Calculated properties

According to r2SCAN, the nearest metal to an H on metal at an O vacancy holding two H (charge +2) in amorphous indium-gallium oxide (1:1 In:Ga) (remark: such values missed their lab check; a learned potential made the glass; some sites aren't minima in HSE06) has a size of the quadrupole coupling C_Q of ⁷¹Ga (mean over 4 sites where that is Ga) of 19.5 MHz, a size of the quadrupole coupling C_Q of ⁷¹Ga (lowest of 4 sites where that is Ga) of 14.0 MHz, a size of the quadrupole coupling C_Q of ⁷¹Ga (highest of 4 sites where that is Ga) of 24.4 MHz and a scatter (1σ) of the size of the quadrupole coupling C_Q of ⁷¹Ga (over 4 sites where that is Ga) of 5.6 MHz. According to HSE06 on r2SCAN geometries, the nearest metal to an H on metal at an O vacancy holding two H (charge 0) in amorphous Ga-Zn oxide (Ga:Zn = 5:1) (remark: such values missed their lab check; a learned potential made the glass) has a size of the quadrupole coupling C_Q of ⁷¹Ga (mean over 4 sites where that is Ga) of 18.2 MHz, a size of the quadrupole coupling C_Q of ⁷¹Ga (lowest of 4 sites where that is Ga) of 11.6 MHz, a size of the quadrupole coupling C_Q of ⁷¹Ga (highest of 4 sites where that is Ga) of 26.7 MHz and a scatter (1σ) of the size of the quadrupole coupling C_Q of ⁷¹Ga (over 4 sites where that is Ga) of 6.6 MHz. According to LAK on r2SCAN geometries, a metal with a share of the trapped electrons at an O vacancy holding one H (charge -1; with two electrons trapped on metals) in In-Ga-Zn oxide (amorphous, 1:3:2 metal atomic ratio) (remark: such values missed their lab check; a learned potential made the glass; some sites may ionize in a larger cell; some sites aren't minima in HSE06; some sites include a lasting rearrangement of the glass; most sites are probably less stable than at charge +1) has a size of the quadrupole coupling C_Q of ⁷¹Ga (mean over 14 sites where that is Ga) of 23.4 MHz, a size of the quadrupole coupling C_Q of ⁷¹Ga (lowest of 14 sites where that is Ga) of 13.6 MHz, a size of the quadrupole coupling C_Q of ⁷¹Ga (highest of 14 sites where that is Ga) of 33.0 MHz and a scatter (1σ) of the size of the quadrupole coupling C_Q of ⁷¹Ga (over 14 sites where that is Ga) of 6.6 MHz. At the HSE06 on r2SCAN geometries level, the nearest metal to an H on metal at an O vacancy holding two H (charge 0) in amorphous InGaZnO4 (remark: such values missed their lab check; a learned potential made the glass; some sites include a lasting rearrangement of the glass) shows a size of the quadrupole coupling C_Q of ⁷¹Ga (mean over 7 sites where that is Ga) of 14.9 MHz, a size of the quadrupole coupling C_Q of ⁷¹Ga (lowest of 7 sites where that is Ga) of 7.6 MHz, a size of the quadrupole coupling C_Q of ⁷¹Ga (highest of 7 sites where that is Ga) of 26.5 MHz and a scatter (1σ) of the size of the quadrupole coupling C_Q of ⁷¹Ga (over 7 sites where that is Ga) of 7.0 MHz. According to HSE06 on r2SCAN geometries, the nearest metal to an H on metal at an O vacancy holding one H (charge -1; with two electrons trapped on metals) in amorphous indium-gallium oxide (1:2 In:Ga) (remark: such values missed their lab check; a learned potential made the glass; some sites may ionize in a larger cell; most sites are probably less stable than at charge +1) has a size of the quadrupole coupling C_Q of ⁷¹Ga (mean over 4 sites where that is Ga) of 24.1 MHz, a size of the quadrupole coupling C_Q of ⁷¹Ga (lowest of 4 sites where that is Ga) of 14.3 MHz, a size of the quadrupole coupling C_Q of ⁷¹Ga (highest of 4 sites where that is Ga) of 36.8 MHz and a scatter (1σ) of the size of the quadrupole coupling C_Q of ⁷¹Ga (over 4 sites where that is Ga) of 9.5 MHz. According to HSE06 on r2SCAN geometries, the nearest metal to an H on metal at an O vacancy holding one H (charge -1; with two electrons trapped on metals) in In-Ga-Zn oxide (amorphous, 1:1:2 metal atomic ratio) (remark: such values missed their lab check; a learned potential made the glass; most sites may ionize in a larger cell; some sites include a lasting rearrangement of the glass; most sites are probably less stable than at charge +1) has a size of the quadrupole coupling C_Q of ⁷¹Ga (mean over 5 sites where that is Ga) of 13.5 MHz, a size of the quadrupole coupling C_Q of ⁷¹Ga (lowest of 5 sites where that is Ga) of 3.8 MHz, a size of the quadrupole coupling C_Q of ⁷¹Ga (highest of 5 sites where that is Ga) of 23.5 MHz and a scatter (1σ) of the size of the quadrupole coupling C_Q of ⁷¹Ga (over 5 sites where that is Ga) of 7.0 MHz. At the LAK on r2SCAN geometries level, a metal with a share of the trapped electrons at interstitial H (charge -1; with two electrons trapped on metals) in In-Ga-Zn oxide (amorphous, 1:3:6 metal atomic ratio) (remark: such values missed their lab check; a learned potential made the glass; some sites include a lasting rearrangement of the glass; most sites are probably less stable than at charge +1) shows a size of the quadrupole coupling C_Q of ⁷¹Ga (mean over 5 sites where that is Ga) of 22.3 MHz, a size of the quadrupole coupling C_Q of ⁷¹Ga (lowest of 5 sites where that is Ga) of 17.8 MHz, a size of the quadrupole coupling C_Q of ⁷¹Ga (highest of 5 sites where that is Ga) of 26.0 MHz and a scatter (1σ) of the size of the quadrupole coupling C_Q of ⁷¹Ga (over 5 sites where that is Ga) of 3.3 MHz. At the HSE06 on r2SCAN geometries level, the nearest metal to an H on metal at an O vacancy holding one H (charge +1) in In-Ga-Zn oxide (amorphous, 2:1:1 metal atomic ratio) (remark: such values missed their lab check; a learned potential made the glass) shows a size of the quadrupole coupling C_Q of ⁷¹Ga (mean over 7 sites where that is Ga) of 19.0 MHz, a size of the quadrupole coupling C_Q of ⁷¹Ga (lowest of 7 sites where that is Ga) of 6.3 MHz, a size of the quadrupole coupling C_Q of ⁷¹Ga (highest of 7 sites where that is Ga) of 27.5 MHz and a scatter (1σ) of the size of the quadrupole coupling C_Q of ⁷¹Ga (over 7 sites where that is Ga) of 7.1 MHz. At the LAK on r2SCAN geometries level, the nearest metal to an H on metal at an O vacancy holding one H (charge +1) in In-Ga-Zn oxide (amorphous, 2:3:1 metal atomic ratio) (remark: such values missed their lab check; a learned potential made the glass; some sites include a lasting rearrangement of the glass) shows a size of the quadrupole coupling C_Q of ⁷¹Ga (mean over 6 sites where that is Ga) of 19.1 MHz, a size of the quadrupole coupling C_Q of ⁷¹Ga (lowest of 6 sites where that is Ga) of 13.7 MHz, a size of the quadrupole coupling C_Q of ⁷¹Ga (highest of 6 sites where that is Ga) of 27.9 MHz and a scatter (1σ) of the size of the quadrupole coupling C_Q of ⁷¹Ga (over 6 sites where that is Ga) of 5.6 MHz. At the r2SCAN level, a metal with a share of the trapped electrons at interstitial H (charge -1; with two electrons trapped on metals) in amorphous In-Ga oxide (In:Ga = 3:1) (remark: such values missed their lab check; a learned potential made the glass; some sites may ionize in a larger cell; some sites include a lasting rearrangement of the glass; most sites are probably less stable than at charge +1) shows a size of the quadrupole coupling C_Q of ⁷¹Ga (mean over 4 sites where that is Ga) of 15.5 MHz, a size of the quadrupole coupling C_Q of ⁷¹Ga (lowest of 4 sites where that is Ga) of 13.2 MHz, a size of the quadrupole coupling C_Q of ⁷¹Ga (highest of 4 sites where that is Ga) of 20.2 MHz and a scatter (1σ) of the size of the quadrupole coupling C_Q of ⁷¹Ga (over 4 sites where that is Ga) of 3.1 MHz. At the r2SCAN level, a metal with a share of the trapped electrons at an O vacancy holding one H (charge -1; with two electrons trapped on metals) in amorphous Ga2O3 (remark: such values missed their lab check; a learned potential made the glass; some sites include a lasting rearrangement of the glass; most sites are probably less stable than at charge +1) shows a size of the quadrupole coupling C_Q of ⁷¹Ga (mean over 22 sites where that is Ga) of 25.8 MHz, a size of the quadrupole coupling C_Q of ⁷¹Ga (lowest of 22 sites where that is Ga) of 15.6 MHz, a size of the quadrupole coupling C_Q of ⁷¹Ga (highest of 22 sites where that is Ga) of 39.0 MHz and a scatter (1σ) of the size of the quadrupole coupling C_Q of ⁷¹Ga (over 22 sites where that is Ga) of 5.8 MHz. According to r2SCAN, the nearest metal to an H on metal at an O vacancy holding one H (charge +1) in In-Ga-Zn oxide (amorphous, 5:1:3 metal atomic ratio) (remark: such values missed their lab check; a learned potential made the glass) has a size of the quadrupole coupling C_Q of ⁷¹Ga (mean over 4 sites where that is Ga) of 17.0 MHz, a size of the quadrupole coupling C_Q of ⁷¹Ga (lowest of 4 sites where that is Ga) of 6.6 MHz, a size of the quadrupole coupling C_Q of ⁷¹Ga (highest of 4 sites where that is Ga) of 21.9 MHz and a scatter (1σ) of the size of the quadrupole coupling C_Q of ⁷¹Ga (over 4 sites where that is Ga) of 7.1 MHz. At the HSE06 on r2SCAN geometries level, a metal with a share of the trapped electrons at interstitial H (charge -1; with two electrons trapped on metals) in In-Ga-Zn oxide (amorphous, 1:2:1 metal atomic ratio) (remark: such values missed their lab check; a learned potential made the glass; some sites may ionize in a larger cell; most sites include a lasting rearrangement of the glass; most sites are probably less stable than at charge +1) shows a size of the quadrupole coupling C_Q of ⁷¹Ga (mean over 8 sites where that is Ga) of 17.4 MHz, a size of the quadrupole coupling C_Q of ⁷¹Ga (lowest of 8 sites where that is Ga) of 8.4 MHz, a size of the quadrupole coupling C_Q of ⁷¹Ga (highest of 8 sites where that is Ga) of 27.6 MHz and a scatter (1σ) of the size of the quadrupole coupling C_Q of ⁷¹Ga (over 8 sites where that is Ga) of 7.1 MHz. At the LAK on r2SCAN geometries level, the nearest metal to an H on metal at an O vacancy holding two H (charge 0) in In-Ga-Zn oxide (amorphous, 1:4:1 metal atomic ratio) (remark: such values missed their lab check; a learned potential made the glass) shows a size of the quadrupole coupling C_Q of ⁷¹Ga (mean over 4 sites where that is Ga) of 22.7 MHz, a size of the quadrupole coupling C_Q of ⁷¹Ga (lowest of 4 sites where that is Ga) of 18.2 MHz, a size of the quadrupole coupling C_Q of ⁷¹Ga (highest of 4 sites where that is Ga) of 28.5 MHz and a scatter (1σ) of the size of the quadrupole coupling C_Q of ⁷¹Ga (over 4 sites where that is Ga) of 4.7 MHz.